formula, symmetry, method, result
YPt, Pm-3m, r2SCAN+rVV10, density ρ 11.31 g/cm³; formation energy with respect to competing phases 68 meV atom⁻¹; cohesive energy of the solid 6.49 eV atom⁻¹; total DOS at the Fermi energy 0.50 per eV per atom
pyrochlore La2Hf2O7, Fd-3m, DFT-r2SCAN, net magnetization 0.0 μB/atom
(100)-oriented full-Heusler Ru2TiSi surface, -, DFT-r2SCAN, surface energy σ 3.1 J/m^2
ordered Mg0.5Zn0.5O, P4/mmm, r2SCAN+rVV10, net magnetization 0.0 μB/atom